First-principles data

| compound | system | theory | remark | log10(kf/s⁻¹) at 200 °C | log10(kf/s⁻¹) at 300 °C | log10(kf/s⁻¹) at 400 °C | log10 of the reactive sticking probability at 300 °C, assuming no blocking by the layer |
|---|---|---|---|---|---|---|---|
| the reaction Mo(N(CH3)2)4* → Mo(N(CH3)2)3* + N(CH3)2* on Mo(110) precovered with 1.7 N(CH3)2 per nm² | 1.75 nm² cell | harmonic transition-state theory on optB88-vdW//rev-vdW-DF2 | the same calculation in rev-vdW-DF2 missed its lab check on clean surfaces' barriers; may be too fast, as any rise to the separated fragments isn't counted | 12.3 | 12.4 | 12.5 | 0.0 |